First-principles data

| Crystal | Symmetry | System | Method | Result |
|---|---|---|---|---|
| Sc2VRh5B2 | P4/mbm | neutral Rh-on-V antisite, 40-atom cell | HSE06 | density of states within about 0.4 eV of the Fermi energy 0.254 states/eV per atom; near-EF spin polarization 16.43 %; total magnetization of the cell 5.862 μB; largest local spin magnetic moment μ_spin 1.718 μB |
| rhodium indium silicide (Rh2InSi) | P4/mmm | neutral rhodium monovacancy, 32-atom cell | PBEsol | density of states within about 0.4 eV of the Fermi energy 0.362 states/eV per atom |